Within r2SCAN meta-GGA, CaPtSi3 in I4mm (element: Pt) is found to have a mean screening shift of the Pt 4f7/2 core level of 0.82 eV.